1. tetragonal IrNiCu$_{4}$ (space group P4/mmm, No. 123), (110)-oriented surface, 9.2 Å thick layer: HSE03 computed VBM–CBM gap 0.00 eV
2. tetragonal V$_{4}$W$_{3}$Cr (space group P4/mmm, No. 123), (110)-oriented surface, 4.3 Å thick layer: HISS computed VBM–CBM gap 0.00 eV
3. tetragonal ordered Cd$_{0.2}$Zn$_{0.8}$O (space group I$\bar{4}$, No. 82): DFT-PBEsol computed VBM–CBM gap 0.28 eV
4. Ti$_{4}$Ir$_{3}$, (10$\bar{1}$0)-oriented film, roughly 13 angstroms thick: DFT-PBEsol computed VBM–CBM gap 0.00 eV
5. TaW4S8Se2 (space group Cm), sheet, 1 layer: r2SCAN+D3(BJ) computed VBM–CBM gap 0.00 eV
6. NbMoS4 (space group Pmmn): HSE06+D3(BJ) computed VBM–CBM gap 0.00 eV
7. orthorhombic ordered ScSBr$_{0.5}$I$_{0.5}$ (space group Pmm2, No. 25): DFT (LDA) computed VBM–CBM gap 1.65 eV
8. rhombohedral NaLi$_{2}$Au$_{3}$C$_{6}$ (space group R32, No. 155): DFT-PBEsol (remark: doubtful) computed VBM–CBM gap 1.37 eV
9. 1T''-VTe$_{2}$, freestanding sheet, 1L: HSE06+D3(BJ) computed VBM–CBM gap 0.00 eV
10. tetragonal AgPbSeF (space group P4/nmm, No. 129), (100)-oriented surface, 4.1 Å thick layer: DFT-HSE06 computed VBM–CBM gap 2.42 eV
11. LaNiBi (space group F-43m), (110) surface, 7.0 Å film: HSEsol computed VBM–CBM gap 0.25 eV
12. orthorhombic FeRh$_{2}$Al$_{8}$ (space group Immm, No. 71), (001)-oriented surface, 10.7 Å thick layer: DFT-HSE06 (remark: not the ground state) computed VBM–CBM gap 0.00 eV
13. TiPt$_{4}$, (001)-oriented film, with a thickness of about 14 Å, orientation given in the ordered crystal's own axes: DFT-PBEsol computed VBM–CBM gap 0.00 eV
14. Hf8Co4Sn3Sb (space group Cm): DFT-HSE06 computed VBM–CBM gap 0.00 eV
15. TaNb2Ru5 (space group Pbam), (100) surface, 8.1 Å film: HISS computed VBM–CBM gap 0.00 eV
16. orthorhombic MnPdCoNi$_{5}$ (space group Amm2, No. 38): DFT-r2SCAN computed VBM–CBM gap 0.00 eV